r2SCAN+rVV10 run on hydrogenated amorphous silicon carbide (SiC:H) with 42% H (modelled as Si40C44H60), reaction Si-H + NH3 → Si-NH2 + H2 of one molecule with one Si-H bond, at one 1.49 Å bond picked for a low transition state, with the attacked Si bonded to 1 H and 3 C, and the leaving H to 1 Si (remark: this method missed its lab check on reaction energies; the glass is a bond-switching model) finished: reaction free energy ΔG (T = 25 °C, p = 1 bar for each gas, byproduct desorbed into the gas) = -0.49 eV, reaction free energy ΔG (T = 400 °C, p = 1 bar for each gas, byproduct desorbed into the gas) = -0.39 eV, reaction free energy ΔG (T = 900 °C, p = 1 bar for each gas, byproduct desorbed into the gas) = -0.32 eV